compound, space group, case, method, remark, result, observed
Sb2Te3 (antimony telluride), "Pnma, No. 62", -, r2SCAN+rVV10, -, density 6.18 g/cm³; cohesive energy 2.72 eV/atom, "Sb2Te3 (R-3m): density 6.44 g/cm³ (298 K), cohesive energy 2.53 eV per atom (heats of formation)"
Y3IrC (yttrium iridium carbide), "Pnma, No. 62", -, DFT-r2SCAN, -, net magnetic moment 0.0 μB per atom, -
Ga2ZrSe4 (gallium zirconium selenide), "R3m, No. 160", (0001) slab, DFT-r2SCAN, -, surface energy 0.0 J/m², -
CeNb3O9 (cerium niobium oxide), "Pna2_1, No. 33", -, DFT-r2SCAN, the magnetic order is undecided, largest atomic moment 0.89 μB; magnetisation 0.07 T; lead of parallel spins over the best other order 0.0 meV per magnetic atom, -